{"formula": "ordered MgS0.25Te0.75", "sg": "Cm", "case": "ε_biax = -2% in the (001) plane", "xc": "r2SCAN", "atomic volume [Å3/atom]": 30.1}
{"formula": "Ba2TaSnO6", "sg": "P4/mmm", "case": "uniaxial [110] strain of +1.5%", "xc": "TM", "atomic volume [Å3/atom]": 14.7}
{"formula": "Lu4SnC2Sb", "sg": "P-6m2", "xc": "BEEF-vdW", "atomic volume [Å3/atom]": 20.8}
{"formula": "Sc3Al", "sg": "I4/mmm", "xc": "PBEsol", "atomic volume [Å3/atom]": 21.0}
{"formula": "HgMg3Se3Te", "sg": "P3m1", "case": "-1.2% biaxial strain in the (11-20) plane", "xc": "PBEsol", "atomic volume [Å3/atom]": 28.0}
{"formula": "AlLa", "sg": "Pm-3m", "xc": "BEEF-vdW", "atomic volume [Å3/atom]": 27.6}
{"formula": "MoGeSi", "sg": "I4mm", "xc": "LDA", "atomic volume [Å3/atom]": 13.8}
{"formula": "Ga3B4P7", "sg": "I-4m2", "case": "under 1.5 GPa pressure", "xc": "LDA", "atomic volume [Å3/atom]": 14.4}
{"formula": "BaPbHgO2Br2", "sg": "Cm", "xc": "r2SCAN", "atomic volume [Å3/atom]": 25.3}
{"formula": "BaPd", "sg": "R-3m", "xc": "PET-OMat-S (machine-learned potential)", "atomic volume [Å3/atom]": 39.8}
{"formula": "Ga3NAs2", "sg": "I-4m2", "xc": "r2SCAN", "atomic volume [Å3/atom]": 18.4}
{"formula": "ordered In0.25Ga0.5Al0.25Sb0.25P0.75", "sg": "Pm", "xc": "PET-OMAD-S (machine-learned potential)", "atomic volume [Å3/atom]": 23.3}
{"formula": "Ba2AlO3Cl", "sg": "P4/nmm", "xc": "r2SCAN", "atomic volume [Å3/atom]": 17.3}
{"formula": "Lu2BiAsO8", "sg": "C2", "case": "ε_biax = +1.2% in the (001) plane", "xc": "PBEsol", "remark": "doubtful: the cells may differ in a second way, such as a distortion that only some of them made, so their differences needn't come from the stated change", "atomic volume [Å3/atom]": 12.1}
{"formula": "CrB-type YGe", "sg": "Cmcm", "case": "ε_biax = +1.6% in the (001) plane", "xc": "PET-OMAD-S (machine-learned potential)", "atomic volume [Å3/atom]": 22.5}
{"formula": "ordered CdSn0.5Si0.5P2", "sg": "I-4", "case": "ε_biax = -2.4% in the (110) plane", "xc": "PBEsol", "atomic volume [Å3/atom]": 22.3}
{"formula": "CaCu4Zn2", "sg": "I4/mmm", "xc": "r2SCAN", "atomic volume [Å3/atom]": 14.6}
{"formula": "SbNO", "sg": "Cc", "case": "ε_biax = +0.5% in the (001) plane", "xc": "HSE06", "atomic volume [Å3/atom]": 20.9}
{"formula": "ZrAuCu4", "sg": "F-43m", "xc": "HISS", "atomic volume [Å3/atom]": 14.0}
{"formula": "SrTiSi2O7", "sg": "Cmcm", "case": "+1.5% uniaxial strain along [001]", "xc": "LDA", "atomic volume [Å3/atom]": 12.1}
{"formula": "Mg9InGa2", "sg": "P4/mmm", "xc": "SG4", "atomic volume [Å3/atom]": 20.7}
{"formula": "Zn6HfO8", "sg": "Fm-3m", "xc": "PBEsol", "atomic volume [Å3/atom]": 10.6}
{"formula": "ordered In0.5Ga0.25Al0.25P0.75Sb0.25", "sg": "Cm", "xc": "PBEsol", "atomic volume [Å3/atom]": 24.7}
{"formula": "ordered PbCdS0.5Se1.5", "sg": "Pm", "xc": "optPBE-vdW", "atomic volume [Å3/atom]": 26.4}
{"formula": "Pb2CdSnTe4", "sg": "R3m", "xc": "r2SCAN", "atomic volume [Å3/atom]": 32.4}
{"formula": "BaAuIn3", "sg": "I4mm", "xc": "PBEsol", "atomic volume [Å3/atom]": 27.0}
{"formula": "ordered Nb0.25Ta0.75", "sg": "Immm", "case": "under 8 GPa pressure", "xc": "PBEsol", "atomic volume [Å3/atom]": 17.0}
{"formula": "Zr2CN", "sg": "R-3m", "xc": "LDA", "atomic volume [Å3/atom]": 12.1}
{"formula": "SrMg", "sg": "Pmma", "xc": "PBEsol", "atomic volume [Å3/atom]": 35.2}
{"formula": "Ti3N4", "sg": "Pnma", "xc": "r2SCAN+SOC", "atomic volume [Å3/atom]": 10.0}
{"formula": "RbNa2H3", "sg": "Immm", "xc": "r2SCAN+D4", "atomic volume [Å3/atom]": 18.1}
{"formula": "K4Na2PBi", "sg": "P-6m2", "xc": "PET-OMat-S (machine-learned potential)", "atomic volume [Å3/atom]": 36.1}